GGA-PBEsol gives CaPbSe₂ (P4/mmm) a formation enthalpy of -1.3 eV atom⁻¹.
r²SCAN gives ScHf5 (P-62m) a formation enthalpy of 0.0 eV atom⁻¹.
GGA-PBEsol predicts that Ag₂CrO₂ (P-3m1) has a formation enthalpy of -1.1 eV atom⁻¹.
r²SCAN gives Pd₅Sn (C2) a formation enthalpy of -0.3 eV atom⁻¹.
r²SCAN gives Li₂SrSe₂ (P-3m1) a formation enthalpy of -1.8 eV atom⁻¹.
HSE gives TaNbMo₂ (Pm) (remark: doubtful: it includes the strain energy of another functional's geometry) a formation enthalpy of -0.1 eV atom⁻¹.
GGA-PBEsol predicts that La₂N (P-3m1) has a formation enthalpy of -0.9 eV atom⁻¹.
PET-OMat-S (machine-learned potential) gives Pd₂Fe₇ (P-31m) a formation enthalpy of 0.1 eV atom⁻¹.
r²SCAN gives MoWAu10 (C2/m) a formation enthalpy of 0.3 eV atom⁻¹.
GGA-PBEsol gives Rb2ZrI6 (Fm-3m) a formation enthalpy of -1.4 eV atom⁻¹.
GGA-PBEsol gives HfCu₃S₄ (P-43m) a formation enthalpy of -0.6 eV atom⁻¹.
rev-vdW-DF2 gives SbGa₄As₅ (R3m) (remark: doubtful: it includes the strain energy of another functional's geometry) a formation enthalpy of -0.1 eV atom⁻¹.